Simulation summary

compound  system  functional  remark  result
densified vitreous SiO2  one triplet O2 molecule, at one cell's bottleneck, in a ring of 10 Si and 10 O atoms, centred 1.98 Å from the nearest atom of the undisturbed glass, closest contact O to O 2.37 Å  transition-state theory on r2SCAN+rVV10  not checked against measurements; the glass is a bond-switching model; the search can miss sites where the gas takes an electron or reacts; uncertain by an order of magnitude or more; a real film may be far more permeable  log10(P in mol/m/s/Pa) for the given cell, dilute-gas regime, 25 °C -43.0; log10(P in mol/m/s/Pa) for the given cell, dilute-gas regime, 200 °C -32.8; log10(P in mol/m/s/Pa) for the given cell, dilute-gas regime, 400 °C -27.6; log10(P in mol/m/s/Pa) for the given cell, dilute-gas regime, 900 °C -22.3
OSG network (SiCOH) of composition Si32C16O48H32 whose bridging units are 25% CH2  one He atom  transition-state theory on rev-vdW-DF2 on r2SCAN+rVV10 geometries  not checked against measurements; the glass is a bond-switching model; uncertain by an order of magnitude or more; a real film may be far more permeable  log₁₀[P/(mol m⁻¹ s⁻¹ Pa⁻¹)] for the dilute gas at 25 °C, 5-cell median -16.8; log₁₀[P/(mol m⁻¹ s⁻¹ Pa⁻¹)] for the dilute gas at 200 °C, 5-cell median -15.2; log₁₀[P/(mol m⁻¹ s⁻¹ Pa⁻¹)] for the dilute gas at 400 °C, 5-cell median -14.4